According to HSE06 ΔSCF on r2SCAN+rVV10 geometries, a C atom (in C3H8N; bonded to 2 H, C and N) of the adsorbed product of the step Hf(NEtMe)4 → Hf(NEtMe)3* + NEtMe* on α-quartz SiO₂(0001) with Si–O–Si bridges closing the surface and no hydroxyls (at a coverage of 0.70/nm²) (remark: its lab check passed, but had no case like this; the product may have lower forms) has a core-level C 1s binding energy (from the vacuum level of the adsorbate-free surface, calibrated to one measured line) of 291.70 eV.